| compound | symmetry | case | theory | remark | result |
|---|---|---|---|---|---|
| RuTi | Pm-3m, No. 221 | solute La atoms, chemical-potential range limited by precipitation of the pure elements or by vacancies forming spontaneously, without other compounds as competing phases | PBEsol on r2SCAN geometries | the same calculation in r2SCAN missed its lab check; may not be converged with the cell's size; this route is in doubt | Q (V_Ru mechanism, equilibrium, Ru-rich, from the most stable site) 9.22 eV; equilibrium E_a for Ru-vacancy-assisted diffusion from the ground-state site, Ti-rich 4.70 eV |
| RuSi | Pm-3m, No. 221 | solute Ni atoms, chemical-potential range limited by precipitation of the pure elements or by vacancies forming spontaneously, without other compounds as competing phases | RPBE on r2SCAN geometries | the same calculation in r2SCAN missed its lab check; this route is in doubt | Q (V_Ru mechanism, equilibrium, Ru-rich, from the most stable site) 4.41 eV; equilibrium E_a for Ru-vacancy-assisted diffusion from the ground-state site, Si-rich 3.72 eV |